Calculated properties

HSE06 hybrid DFT gives OsO4 (C2/c) a calculated smallest direct gap of 4.70 eV, a bandgap calculated with spin–orbit coupling (SOC) of 4.61 eV and a calculated minimum direct band gap with spin-orbit coupling of 4.69 eV. r2SCAN meta-GGA gives Y3Ag4Ge2Si2 (Immm) a Ge 4p orbital occupancy per atom of 3.2, a DOS-weighted average of E − EF over occupied Ge 4p states of -2.79 eV, a Si 3p orbital occupancy per atom of 3.4 and a DOS-weighted average of E − EF over occupied Si 3p states of -3.02 eV.